formula & space group & system & functional & remark & result \\
\hline
gallium–scandium co-doped tetragonal ZrO$_{2}$ (P42/nmc), on 3.12% and 3.12% of cation sites respectively, with 1.56% of O sites vacant as compensation & - & stress-free, Zr$_{30}$GaScO$_{63}$ SQS supercell, one configuration & HSE & not checked against measurements & calculated band gap (counting any defect levels) 5.66 eV \\
SiO$_{2}$ on the (0001) and (000-1) surfaces of 4H-SiC & - & O atom (bonded to 2 Si at 1.58 to 1.84 Å with an angle of 115°; 1.8 Å from the defect's centre; 3.0 Å into the amorphous SiO2 from the interface at the Si face (0001) of 4H-SiC) at a Si dangling bond (backed by three O) (charge -1; 4.7 Å into the amorphous SiO2 from the interface at the Si face (0001) of 4H-SiC) in a stack & HSE06 ΔSCF & atoms' shifts narrowly missed their lab check; one small model of the interface & core-level O 1s binding-energy shift (relative to the same atom without the defect) -2.51 eV \\
alpha-alumina & R$\bar{3}$c, no. 167 & substitutional antimony on the aluminum site, total magnetization (μB): 0 for q = +2, 1 for q = +1 & DD-r2SCAN & one charge is never the lowest (negative U) & mass-weighted displacement ΔQ between the charge states (+2/+1) 2.32 amu^½ Å; largest displacement of an atom between the charge states (+2/+1) 0.20 Å \\
TS2 for cleavage of the Si–N bond of SiF$_{3}$–N(SiH$_{3}$)$_{2}$ (silicon nitride cluster model) by aqueous HF & - & 3 further explicit waters, etchant at 1 mol/L, associative path; at this point: H transfer & B3LYP-D4/C-PCM & - & Si-N distance (bond to the leaving group) 1.811 Å; magnitude of the imaginary frequency 947 cm-1 \\
silicon & - & complex of a substitutional aluminum atom and a substitutional gallium atom, most stable geometry for each charge state & DD-r2SCAN & the pair may not be bound & transition level above valence band (-1/-2) 0.93 eV; pressure coefficient of the transition level's height above the valence band (-1/-2) -4 meV/GPa; pressure coefficient of the transition level's depth below the conduction band (-1/-2) -13 meV/GPa \\
anatase TiO2 with 2 Al for Ti and 1 O vacancy in 16 formula units & - & lowest arrangement found, stress-free, space group P2/m & LDA & not checked against measurements; its symmetry isn't settled & calculated band gap 2.31 eV \\
Li_i in amorphous In$_{2}$O$_{3}$ & - & q = +1, E$_{F}$ = E$_{g}$/2 above the VBM, average of the lowest-energy sites of all cells & r2SCAN+rVV10 on r2SCAN geometries & not checked against measurements; a learned potential made the glass & solution energy (against bulk Li) -3.54 eV; solution energy (against a free Li atom) -5.16 eV \\
a free-standing (001) film of 12 cation layers cut from monoclinic (P21/c) HfO2 & - & bare & r2SCAN+rVV10 & not checked against measurements & mean bond length in cation layer 1 (counted from the surface, mean of both faces) 2.055 Å; mean bond length in cation layer 2 (counted from the surface, mean of both faces) 2.116 Å; mean bond length in cation layer 3 (counted from the surface, mean of both faces) 2.122 Å; mean bond length in cation layer 4 (counted from the surface, mean of both faces) 2.124 Å; mean bond length in cation layer 5 (counted from the surface, mean of both faces) 2.124 Å; mean bond length in cation layer 6 (counted from the surface, mean of both faces) 2.124 Å \\